DFT results

compound; symmetry; case; theory; result
GaHg3Ba4; Pmm2; -; PET-OMat-S (machine-learned potential); elastic-constant Debye temperature TD 95.68 K
AlAg; P-3m1; 4 + 4 superlattice; r²SCAN; bulk modulus 98 GPa